First-principles data

Zn₄AgAu₅(110) surface (P4/mmm, #123), slab thickness = 6.4 Å | PBEsol | surface energy 1.02 J/m2